DFT results

Within TM, mercury on the indium site in Bi2Te3-type diindium tritelluride in R3̄m (1 in 14) is found to have an average DOS within approximately ±0.4 eV of the Fermi level of 0.394 states/eV per atom.
Within HSEsol, Ag substituting for Cu in Ti6RhCu in Fmmm (1 in 4) is found to have an average DOS within approximately ±0.4 eV of the Fermi level of 0.672 states/eV per atom.